Simulation summary

crystal & symmetry & case & observed & method & remark & result \\
\hline
Ag2AuGe5P6 & I-42m, No. 121 & (001)-oriented surface & - & r²SCAN+rVV10 & may be polar & surface energy 1.04 J/m2 \\
Tl2MgTe2 & P-3m1, No. 164 & - & - & r²SCAN+rVV10 & - & energy of formation -0.56 eV/atom \\
AcHO & P4/nmm, No. 129 & - & - & r2SCAN meta-GGA & - & shear modulus 27 GPa; Young's modulus 71 GPa \\
tetragonal diiron boride & I4/mcm, No. 140 & - & bulk modulus 164 GPa & r2SCAN meta-GGA & - & bulk modulus 240 GPa \\
Cs2SnSb2 & Ibam, No. 72 & - & - & HSE06 hybrid DFT & - & calculated least direct gap 1.42 eV \\
RbSiAsTe & P63mc, No. 186 & - & - & r2SCAN meta-GGA & - & volume 32.1 Å³/atom \\
Sr2Nd4Y2Bi4O6Te & I4mm, No. 107 & - & - & r2SCAN meta-GGA & - & volume 24.3 Å³/atom \\
CaIrAl & Pnma & spin-orbit: if heavy & - & Ziman's formula (on r²SCAN's electron-phonon coupling, with PBEsol's spin-orbit correction) & - & rise of the phonon-limited resistivity with temperature at 300 K in r2SCAN, with any correction for spin-orbit coupling 0.362 % per K \\
RaGeAs2 & C2/c & - & - & HSE06+D3 & - & net moment 0.00 μB/atom \\
CaZr4P5 & R-3m, No. 166 & - & - & r2SCAN meta-GGA & - & density 4.76 g/cm³; energy above competing phases 14 meV/atom; cohesive energy 5.69 eV/atom; states at Fermi level 0.37 per eV per atom \\
SrPbLuTaO6 & P21, No. 4 & (10-2)-oriented surface & - & r2SCAN meta-GGA & perhaps lowered by a distortion & surface energy 1.18 J/m2 \\
Ta3BC2 & Cmcm, No. 63 & - & - & r2SCAN meta-GGA & - & root-mean-square Fermi velocity 6.51 10⁵ m/s; plasma frequency along a 5.56 eV; plasma frequency along b 1.76 eV; plasma frequency along c 5.10 eV \\
LiCu2VSe4 & P-42m, No. 111 & temperature: 300 & - & Boltzmann equation in r²SCAN & - & mean lattice thermal conductivity in r2SCAN at 300 K 7 W/(m K); lattice thermal conductivity in its worst direction at 300 K by the Boltzmann equation in r2SCAN 4.35 W/(m K); ratio of the best direction's lattice thermal conductivity to the worst's at 300 K by the Boltzmann equation in r2SCAN 1.91; mean width of the phonons, as a share of their frequency, at 300 K by the Boltzmann equation in r2SCAN 1.92 %; share of the lattice thermal conductivity that is tunnelling between modes at 300 K by the Boltzmann equation in r2SCAN 0.85 % \\
RhSn3 & Cmce, No. 64 & - & - & r²SCAN+rVV10 & - & density 8.84 g/cm³; energy above competing phases 17 meV/atom; cohesive energy 4.37 eV/atom; states at Fermi level 0.28 per eV per atom \\
RuAl3 & Pm-3m, No. 221 & - & - & r2SCAN meta-GGA & - & bulk modulus 160 GPa \\
Sr4Ir6O19 & I23, No. 197 & - & - & r2SCAN meta-GGA & - & energy to sulfide it with H2S -5.81 eV per H₂S \\
Sr2Mg2Sb3 & C2/m, No. 12 & (111)-oriented surface & - & r²SCAN+rVV10 & - & surface energy 0.63 J/m2 \\
Sc4NbP5 & I4/mmm, No. 139 & (112)-oriented surface & - & r2SCAN meta-GGA & - & surface energy 0.95 J/m2 \\
Ca2BC3O5N3 & R3, No. 146 & - & - & a learned potential, on a structure that the potential relaxed and DFT didn't & - & volume by a learned potential, on a structure that it relaxed and DFT didn't 10.78 Å³ per atom; formation energy by a learned potential, on a structure that it relaxed and DFT didn't -1.757 eV per atom; energy above rivals by a learned potential, on a structure that it relaxed and DFT didn't 82 meV per atom \\
CdZn3Se4 & P21, No. 4 & (30-1)-oriented surface & - & r²SCAN+rVV10 & - & ionization energy 5.93 eV \\
YGe2 & I41/amd, No. 141 & - & - & DFT (PBEsol) & - & shear modulus 22 GPa; Young's modulus 60 GPa \\
Mg2CdAs2 & P3m1, No. 156 & - & - & r²SCAN+rVV10 & - & energy of formation -0.55 eV/atom \\
Pd3Sb2Te2 & R-3m, No. 166 & start: r²SCAN & - & G0W0@r²SCAN & - & lifetime of electrons at 2 eV by G0W0 6.0 fs; inelastic mean free path of electrons at 2 eV by G0W0 2.2 nm; lifetime of holes at 2 eV by G0W0 6.7 fs; inelastic mean free path of holes at 2 eV by G0W0 2.9 nm; inelastic mean free path of electrons at 5 eV by G0W0 1.8 nm \\
LiNbRhIn & F-43m, No. 216 & carriers: holes & - & a thermal average over PBEsol's bands (fitted to HSE06's, with spin-orbit coupling) & - & holes' conductivity mass on HSE06's bands 0.377 mₑ \\